Calculated properties

bare TiN(100) versus amorphous SiO2 with 4.1 OH per nm², initial uptake of MoOF4 after the inhibitor butanethiol (100 Pa; a full layer wherever it stays), precursor at 10 Pa
functional: transition-state theory on optB88-vdW//r2SCAN+rVV10 (no better than guessing on published processes)
remark: r2SCAN+rVV10 missed its lab check on sticking probabilities; first steps on ideal surfaces, not a film's selectivity; one patch of a glass that a learned potential made; the limits are for a further step that takes 1 s or no time; the slab has a lower form; this approach missed its lab check on selectivity; uptake on TiN(100) is rough
lower limit of log10 of the uptake rate on TiN(100) over that on SiO2 (550 °C): -9.0
upper limit of log10 of the uptake rate on TiN(100) over that on SiO2 (550 °C): -7.1